Computed values

According to r2SCAN, In5V2Ti4 (P2/m) has a smallest vanadium–vanadium separation d_min of 1.99 Å, a NN Ti–V separation of 2.64 Å, a NN V–In separation of 2.92 Å and a smallest indium–indium separation d_min of 2.93 Å.

At the r2SCAN+rVV10 level, C3H10NO3P (P21) shows a NN H–O separation of 1.00 Å, a NN H–N separation of 1.03 Å, a NN C–H separation of 1.09 Å and a NN P–O separation of 1.50 Å.

According to r2SCAN, Ta3Ge2 (P4/mbm) has a smallest germanium–germanium separation d_min of 2.59 Å and a NN Ta–Ge separation of 2.62 Å.

At the r2SCAN level, CuPtMn2 (I-4m2) shows a NN Mn–Cu separation of 2.65 Å and a NN Mn–Pt separation of 2.65 Å.